Ir7Co [Fm-3m], Al substituting for Co, 1 in 4 by MACE-MPA-0 (machine-learned potential) -> substitution energy -1.8 eV